DFT results

We ran HSE06 on N on O's site with added H near the interface of amorphous Al2O3 on amorphous InGaZnO4 (2.5 Å into the amorphous InGaZnO4 from interface 1) (remark: one site in one model; the passivant doesn't stay bonded at the defect; this method missed its lab check) and found that its isotropic hyperfine coupling constant A_iso of the 14N nucleus with the most spin density, charge state +4 is 32.6 MHz.

We ran HSE06 on oxygen vacancy with incorporated nitrogen near the interface between amorphous Al2O3 and the amorphous In3GaZn2O8 beneath it (in the amorphous Al2O3, 0.4 Å away from interface 2) (remark: one site in one model; this method missed its lab check) and found that its isotropic hyperfine coupling constant A_iso of the 14N nucleus with the most spin density, charge state +2 is 33.4 MHz.

When an O vacancy with added N near the interface of amorphous SiO2 on amorphous InGaZnO4 (model 2) (1.2 Å into the amorphous InGaZnO4 from interface 1) is calculated with HSE06 (remark: one site in one model; this method missed its lab check), the isotropic hyperfine coupling constant A_iso of the 14N nucleus with the most spin density, charge state +2 is 22.1 MHz.

When a V_O + NH complex near the a-HfO2/a-InGa3Zn2O8 interface (in the amorphous InGa3Zn2O8, 0.7 Å away from interface 1) is calculated with HSE06 (remark: one site in one model; the passivant doesn't stay bonded at the defect; this method missed its lab check), the isotropic hyperfine coupling constant A_iso of the 14N nucleus with the most spin density, charge state +1 is 26.5 MHz.